transition-state theory on rev-vdW-DF2//r2SCAN+rVV10 gives the reaction SiHCl2* → SiCl2* + H* (decomposition of an adsorbed fragment; the group's H moves to a surface Ge atom that is two bonds from its site) at the two atoms of one dimer (Ge-SiHCl2 and Ge-H) on otherwise clean Si(001)-2×1, with its top layer of Ge (2.36 nm² cell) (remark: r2SCAN+rVV10 missed its lab check on barriers; a bare dimer is flat rather than buckled in some state; a lower path may exist; a spin crossing wasn't calculated; its electronic state is in doubt; the reference surface relaxed to a lower form) a decadic logarithm of the kinetic constant for passing over the barrier, k in s⁻¹, at 400 °C of 3.6, a decadic logarithm of the kinetic constant for passing over the barrier, k in s⁻¹, at 600 °C of 5.8, a decadic logarithm of the kinetic constant for passing over the barrier, k in s⁻¹, at 800 °C of 7.2 and a decadic logarithm of the kinetic constant for passing over the barrier, k in s⁻¹, at 1000 °C of 8.2. ωB97X-D3(BJ) gives the IrCl(CO)3 + HI → IrI(CO)3 + HCl protolysis transition state in the gas phase (on the S = 0 spin surface) a d(Ir–Cl) of the breaking bond of 2.46 Å, an order of the breaking iridium-chlorine bond from Mayer analysis of 0.49, a d(H–I) of the breaking bond of 1.98 Å, an order of the breaking hydrogen-iodine bond from Mayer analysis of 0.42, a length of the forming Ir–I bond of 2.80 Å and an Ir–I Mayer bond order (forming bond) of 0.41. r2SCAN gives a Zn atom (bonded to 3 O; to 4 O without the defect; 3.63 Å from the defect) at interstitial H (charge -1; as a hydroxyl; nearest metals Zn at 2.5 Å, Zn at 2.6 Å, Ga at 2.7 Å, Zn at 2.7 Å and Ga at 2.7 Å) in gallium zinc oxide (amorphous, 1 Ga per 2 Zn) (remark: such values missed their lab check; a learned potential made the glass; metals trap two of the electrons, and in HSE06 such forms are almost never as stable as charge +1; includes a lasting rearrangement of the glass; the sign means little, as η is near 1) a ⁶⁷Zn C_Q of 38.6 MHz and an EFG tensor asymmetry of 0.90. HSE06 predicts that a defect pair of Y incorporated on the Al sublattice and Zn incorporated on the Al sublattice in AlN (most stable geometry for each charge state) (remark: its two charges lie on unlike sites or axes; a charge isn't stable at this strain; not checked against measurements) has a thermodynamic transition level ε(+1/0) relative to the valence band maximum under +2% biaxial strain in the (001) plane of -0.042 eV.